DFT results

tetragonal Be₂CaN₂ (I4/mcm) | DFT-r2SCAN | K_0 121 GPa